* Mo(110) with 3.6 Br per nm² on its terrace, etch step *MoBr + *Br → MoBr2(g) (the Mo is an adatom, and takes Br from the terrace), 1.12 nm² cell: r²SCAN+rVV10 atomic charge of the reacting Br atom at the transition state from Bader analysis -0.57 e